| compound | system | method | result |
|---|---|---|---|
| h-boron nitride | C<sub>N</sub>–C<sub>N</sub>, at the measured lattice, charge -1, spin 1/2, about C2v symmetry | r²SCAN on HSE06 geometries | total net spin on boron atoms 0.15 electrons; total net spin on carbon atoms 0.67 electrons; total net spin on nitrogen atoms 0.18 electrons |
| GaN (gallium nitride) | B<sub>Ga</sub>–Fe<sub>Ga</sub>, charge -1, spin 2, about C1 symmetry | DFT-HSE06 | total net spin on boron atoms 0.00 electrons; total net spin on iron atoms 3.65 electrons; total net spin on gallium atoms 0.07 electrons; total net spin on nitrogen atoms 0.28 electrons |